RPA+rSE@PBEsol//r2SCAN+rVV10 run on PH₃ adsorbed on silanol-terminated α-quartz SiO₂(0001), 9.7 geminal Si–OH nm⁻², coverage 0.70 per nm², intact (remark: not checked against measurements) finished: Ead (negative values indicate attraction to the surface) = -0.22 eV
RPBE//rev-vdW-DF2 run on MoOI3 adsorbed on Mo(110) (remark: the same calculation in rev-vdW-DF2 missed its lab check; some starts fell apart, so it may be short-lived) finished: adsorption energy, with more negative values meaning stronger binding = -4.58 eV, E_f (vs. Mo(s), HI(g), H₂O(g), H₂(g)) = -5.54 eV
RPBE-D3//r2SCAN+rVV10 run on MeOH adsorbed on Ge(100)-(2×1), with one Cl on each dimer atom, coverage 0.78 per nm², intact (remark: not checked against measurements) finished: Ead (negative values indicate attraction to the surface) = -0.24 eV
rev-vdW-DF2//r2SCAN+rVV10 run on CO₂ adsorbate on a hydroxylated α-Al₂O₃(0001) surface with a bridging OH coverage of 15.3 per nm², coverage 0.73 per nm², intact (remark: not checked against measurements) finished: Ead (negative values indicate attraction to the surface) = -0.34 eV
ωB97M-V//r2SCAN+rVV10 run on acetic acid adsorbed on bare anatase TiO2(101), coverage 0.86 per nm², intact finished: Ead (negative values indicate attraction to the surface) = -1.32 eV
RPBE run on PH₃ on clean C54-TiSi₂(001), coverage 0.64 per nm², intact (remark: not checked against measurements; the thin slab distorts; the surface is metastable, as it has a lower form; at best metastable, as a reacted form is lower in r2SCAN+rVV10) finished: Ead (negative values indicate attraction to the surface) = -0.61 eV
CCSD(T)-corrected RPA+rSE//r2SCAN+rVV10 run on Hf(NMe2)4 adsorbed on amorphous Si3N4 with 4.3 NH2 and 4.3 NH per nm², coverage 0.86 per nm², intact (remark: not checked against measurements; one small patch, and a learned potential made the glass; the surface is metastable, as it has a lower form; a bond of the surface opens) finished: Ead (negative values indicate attraction to the surface) = -1.70 eV
RPBE//rev-vdW-DF2 run on RuO₂* on Si-precovered Ru(0001), 15.7 Si nm⁻², 1.02 nm² cell (remark: the same calculation in rev-vdW-DF2 missed its lab check on clean surfaces; the layer is metastable) finished: adsorption energy, with more negative values meaning stronger binding = -5.07 eV, shift in adsorption energy vs. the clean surface (positive if weaker) = -1.54 eV
RPBE-D3//r2SCAN+rVV10 run on NMe3 adsorbed on fluorinated monoclinic HfO2(-111), with 18.3 F per nm², coverage 0.76 per nm², intact (remark: not checked against measurements; the surface is metastable, as it has a lower form; a bond of the surface opens) finished: Ead (negative values indicate attraction to the surface) = -0.63 eV
optB88-vdW//rev-vdW-DF2 run on Si₂H₆ adsorbed on a (111) iridium surface already carrying 1.9 acetylacetonate groups per square nanometer, 1.61 nm² cell, acac: acetylacetonate (remark: the same calculation in rev-vdW-DF2 missed its lab check on clean surfaces; an adsorbed state may be short-lived; only a state on top of the layer, and a chemisorbed one may have been missed; it may split as it lands) finished: adsorption energy, with more negative values meaning stronger binding = -0.36 eV
RPBE//rev-vdW-DF2 run on HI(ads) on θ-CuAl₂(001) (Al-term., 10.9 F/nm² preadsorbed), 1.46 nm² cell (remark: the same calculation in rev-vdW-DF2 missed its lab check on clean surfaces; the surface itself rearranges; the layer rearranges into a lower form than its reference; the search may have missed a lower arrangement of the layer; may include a further rebuilding of the surface) finished: adsorption energy, with more negative values meaning stronger binding = 0.43 eV
ωB97M-V//r2SCAN+rVV10 run on NH₃ adsorbed on a bare MgO(100) slab, coverage 0.71 per nm², intact finished: Ead (negative values indicate attraction to the surface) = -0.65 eV
r2SCAN+rVV10 run on SiMe3(OMe) adsorbed on bare Rh(111), coverage 1.01 per nm², intact (remark: this method missed its lab check) finished: Ead (negative values indicate attraction to the surface) = -1.03 eV
RPBE-D3//r2SCAN+rVV10 run on AlN(101̄0) with one NH₂ on each top Al and one H on each top N, with adsorbed H₂O, coverage 1.08 per nm², intact (remark: not checked against measurements) finished: Ead (negative values indicate attraction to the surface) = -0.54 eV
RPBE-D3//r2SCAN+rVV10 run on SiH(NMe2)3 adsorbed on Si(100)-(2×1), with one OH and one H on each dimer, and every OH on the same side of the row, coverage 0.85 per nm², intact (remark: not checked against measurements) finished: Ead (negative values indicate attraction to the surface) = -0.77 eV
RPBE//rev-vdW-DF2 run on adsorbed Si₂H₆ on Co/Si-terminated CoSi(100) (remark: the same calculation in rev-vdW-DF2 missed its lab check; some starts fell apart, so it may be short-lived) finished: adsorption energy, with more negative values meaning stronger binding = -1.33 eV, ΔE_form (ref. SiH₄(g) and H₂(g)) = -1.21 eV